Simulation summary

At the r²SCAN level, Sr4Tc5O15(01-12) [R-3m, No. 166] shows an E_surf of 1.1 J/m2.

According to r²SCAN, NbV5Au2(110) [P-4m2, No. 115] has an E_surf of 2.5 J/m2.

According to r²SCAN, Fe9Ge(001) [C2, No. 5] has an E_surf of 2.1 J/m2.

At the r²SCAN level, the (001) surface of LiLu(NO3)4 [P1] (remark: may be polar) shows an E_surf of 0.1 J/m2.

According to r²SCAN, the (10-10) surface of La2PdAs2 [P63/mmc] has an E_surf of 1.1 J/m2.

According to r²SCAN, MoRe3C2(10-13) [P-6m2, No. 187] has an E_surf of 3.7 J/m2.

According to r²SCAN, ScCrS3(10-10) [P6322, No. 182] has an E_surf of 0.8 J/m2.

According to GGA-PBEsol, the (11-20) surface of MnFeB [P63mc] (no spin) has an E_surf of 3.6 J/m2.

At the r²SCAN level, LiSr2HgSnBi(01-13) [P3m1, No. 156] shows an E_surf of 0.7 J/m2.

At the r²SCAN level, tetragonal scheelite BiVO4(001) shows an E_surf of 0.4 J/m2.

According to GGA-PBEsol, CoBe3O(203) [P-4m2, No. 115] (spin polarisation off) (remark: perhaps lowered by a distortion) has an E_surf of 2.4 J/m2.

At the r²SCAN level, YPd4Ga3(11-23) [R3, No. 146] shows an E_surf of 1.1 J/m2.

According to r2SCAN+rVV10, CdBr2Cl3(-111) [P-1, No. 2] has an E_surf of 0.2 J/m2.

At the r²SCAN level, LiAlH4(010) [P2/c, No. 13] shows an E_surf of 0.3 J/m2.

According to r2SCAN+U, Mn2TiTcO6(010) [Pc, No. 7] has an E_surf of 2.3 J/m2.

According to r²SCAN, the (1-10) surface of Sr2Ca2MnTiGe2O12 [P1] has an E_surf of 1.3 J/m2.